{"compound": "TiN(100) (clean surface)", "system": "reaction [C6H6N]* + ZrCp(NMe2)3 → NMe2* + [C6H6N]Zr(C5H5)(NMe2)2 (ZrCp(NMe2)3 = (cyclopentadienyl)tris(dimethylamido)zirconium) at a full inhibitor layer of aniline (bound by aniline → C6H6N* + ½ H2; 4.5 per nm²), 1.78 nm² supercell, gas pressure 10 Pa", "method": "transition-state theory on r²SCAN+rVV10", "remark": "not checked against measurements; from a constrained structure, not a true saddle; its electronic state is in doubt; with estimated vibrations", "log10(A / s⁻¹) for the reaction from the adsorbed state at 250 °C": 8.1, "log10 of the rate constant from the adsorbed state in s⁻¹ at 250 °C": -44.1}
{"compound": "amorphous HfO2 with 6.7 OH per nm²", "system": "reaction O-[C4H12NSi]* + Hf(OiPr)4 → O-Hf(OiPr)3* + [C4H12NSi]OiPr (Hf(OiPr)4 = tetraisopropoxohafnium) at a full inhibitor layer of bis(dimethylamino)dimethylsilane (bound by SiMe2(NMe2)2 + H* → SiC4H12N* + C2H7N; 1.7 per nm²), less one molecule per cell,, 1.19 nm² cell, gas at 10 Pa", "method": "transition-state theory on r²SCAN+rVV10", "remark": "not checked against measurements; crowded by its periodic images; one patch of a glass that a learned potential made; with estimated vibrations", "log10(A / s⁻¹) for the reaction from the adsorbed state at 250 °C": 13.1, "log10 of the rate constant from the adsorbed state in s⁻¹ at 250 °C": -1.9}